DFT results

Within LAK, Ag_Bi in Cu3Sn2Bi in P-3m1 (1-in-6 replacement) is found to have a density of states within about 0.4 eV of the Fermi level of 0.332 states/eV per atom.